Calculated properties

Within WC, LiCu3 in R-3m is found to have a density of electronic states g(E) within roughly 0.4 eV on either side of the Fermi level of 0.272 states/eV per atom.
Within r²SCAN+rVV10, Fe11BrO16 in Pmm2 is found to have a density of electronic states g(E) within roughly 0.4 eV on either side of the Fermi level of 0.397 states/eV per atom, a spin polarization around the Fermi energy of -87.45 % and a max. atomic spin moment m<sub>s</sub> of 4.007 Bohr magnetons.
Zinc incorporated on the silver sublattice in Cu<sub>6</sub>Ag in R-3, rhombohedral (substitution level 1/4) was studied in r2SCAN meta-GGA, where its density of electronic states g(E) within roughly 0.4 eV on either side of the Fermi level equals 0.282 states/eV per atom.
Within DFT (PBEsol), Ga<sub>3</sub>RuSc in Pm-3m, cubic is found to have a density of electronic states g(E) within roughly 0.4 eV on either side of the Fermi level of 0.359 states/eV per atom.
Within DFT (PBEsol), aluminum incorporated on the gallium sublattice in GaNi<sub>2</sub>O<sub>4</sub> in I4<sub>1</sub>/amd, tetragonal (substitution level 1/4) is found to have a density of electronic states g(E) within roughly 0.4 eV on either side of the Fermi level of 0.482 states/eV per atom, a spin polarization around the Fermi energy of 84.25 %, a net spin magnetic moment per cell of 12 Bohr magnetons and a max. atomic spin moment m<sub>s</sub> of 1.184 Bohr magnetons.
Within SCAN, AgRhMg<sub>4</sub> in P4/mmm, tetragonal is found to have a density of electronic states g(E) within roughly 0.4 eV on either side of the Fermi level of 0.276 states/eV per atom.
Within HSE06 hybrid DFT, palladium incorporated on the nickel sublattice in SnNi<sub>2</sub>Sc<sub>5</sub> in Fmmm, orthorhombic (substitution level 1/8) is found to have a density of electronic states g(E) within roughly 0.4 eV on either side of the Fermi level of 0.688 states/eV per atom.
Within HSE06 hybrid DFT, manganese incorporated on the titanium sublattice (16-fold site) in eta-Ni<sub>2</sub>Ti<sub>4</sub>O (substitution level 1/16) is found to have a density of electronic states g(E) within roughly 0.4 eV on either side of the Fermi level of 0.323 states/eV per atom, a spin polarization around the Fermi energy of 19.85 %, a net spin magnetic moment per cell of 16.15 Bohr magnetons and a max. atomic spin moment m<sub>s</sub> of 4.106 Bohr magnetons.